{"compound": "ordered Cd0.25Zn0.75Se0.5Te0.5", "space_group": "Pm", "system": "ε_biax = -3.6% in the (010) plane", "method": "r2SCAN meta-GGA", "V/N [Å3/atom]": 26.0}
{"compound": "As2CaMgSr", "space_group": "Cmc2_1", "method": "PET-OMat-S+D3(BJ) (machine-learned potential)", "V/N [Å3/atom]": 25.6}
{"compound": "AgGaSnSe4", "space_group": "I-4", "method": "DFT-LDA", "V/N [Å3/atom]": 25.1}
{"compound": "InNiSb", "space_group": "F-43m", "method": "GGA-PBEsol", "V/N [Å3/atom]": 19.7}
{"compound": "GeInN2V4", "space_group": "P-6m2", "method": "PET-OMat-S (machine-learned potential)", "V/N [Å3/atom]": 12.6}
{"compound": "InMg7", "space_group": "P-6m2", "method": "r2SCAN meta-GGA", "V/N [Å3/atom]": 22.5}
{"compound": "CdMg2O6Te", "space_group": "R3", "method": "r2SCAN meta-GGA", "V/N [Å3/atom]": 11.5}
{"compound": "As4B4InN", "space_group": "R3m", "method": "MACE-MPA-0 (machine-learned potential)", "V/N [Å3/atom]": 14.4}
{"compound": "IrB2 (iridium diboride)", "space_group": "Pmmn", "method": "DFT-LDA", "V/N [Å3/atom]": 9.3}
{"compound": "VIr2Rh", "space_group": "P4/mmm", "system": "+2% biaxial strain in the (110) plane", "method": "GGA-PBEsol", "V/N [Å3/atom]": 13.9}
{"compound": "InLu3S", "space_group": "Pm-3m", "method": "optB86b-vdW", "V/N [Å3/atom]": 24.6}
{"compound": "La2NSc2Sn2", "space_group": "I4/mmm", "method": "MS-PBEl", "V/N [Å3/atom]": 24.6}
{"compound": "Ta2AlGaB2", "space_group": "Pm", "method": "MACE-MPA-0 (machine-learned potential)", "V/N [Å3/atom]": 12.6}
{"compound": "CdN2Si", "space_group": "I-42d", "system": "under 4 GPa pressure", "method": "PET-OMAD-S+D3(BJ) (machine-learned potential)", "V/N [Å3/atom]": 11.3}
{"compound": "As4BeGe2Zn", "space_group": "I-4", "system": "uniaxial strain ∥ [110]: -1%", "method": "r2SCAN meta-GGA", "V/N [Å3/atom]": 21.0}
{"compound": "ordered Mg0.4Zn0.6S0.2Te0.8", "space_group": "R3m", "method": "GGA-PBEsol", "V/N [Å3/atom]": 28.1}
{"compound": "ZrIrAuIn", "space_group": "F-43m", "method": "optB86b-vdW", "V/N [Å3/atom]": 18.3}
{"compound": "InLaSb2Te6", "space_group": "Imm2", "method": "HSE06 hybrid DFT", "V/N [Å3/atom]": 33.5}
{"compound": "In5Mg3Pd4", "space_group": "P-43m", "method": "OFR2", "V/N [Å3/atom]": 20.8}
{"compound": "CeFeGe3", "space_group": "I4mm", "system": "uniaxial strain ∥ [001]: +2%", "method": "r2SCAN meta-GGA", "V/N [Å3/atom]": 18.1}
{"compound": "ordered Ba0.5Sr0.25Ca0.25CO3", "space_group": "Pm", "method": "SevenNet-l3i5+D3(BJ) (machine-learned potential)", "V/N [Å3/atom]": 14.2}
{"compound": "In2LuZr3", "space_group": "P-3m1", "method": "HSE06 hybrid DFT", "V/N [Å3/atom]": 23.3}
{"compound": "Mo4TaW", "space_group": "Cmmm", "method": "r2SCAN+SOC", "V/N [Å3/atom]": 16.0}
{"compound": "InSb3SeTe5", "space_group": "R3m", "method": "r2SCAN+D3(BJ)", "V/N [Å3/atom]": 31.4}